Simulation summary

- WMo8 (I4/mmm, no. 139), +1.2% (100) biaxial strain: BEEF-vdW DOS within ~0.2 eV of EF 0.626 states/eV per atom
- Sr2Ca2Mg2Sb2AsP (Cm): HSE D_calc 3.780 g cm⁻³, mean nearest-neighbour distance 2.883 Å, lattice parameter a 17.59 Å, cell parameter along the b axis 4.527 Å, unit-cell parameter c 7.212 Å, cell angle beta (conventional cell) 90.96 degrees